Calculated properties

DFT-r2SCAN run on nickel monosilicide in Pnma, #62, Pt-O complex (substitutional Pt and off-center substitutional O on two Ni sites), MnP-type, 96-site supercell, r = 3.40 Å (lattice-site spacing 4.18 Å), sharing 1 host neighbour(s), O beside 3 Si atoms finished: minimum O-Si distance = 1.73 Å, distance of the oxygen atom from its nominal lattice position = 1.15 Å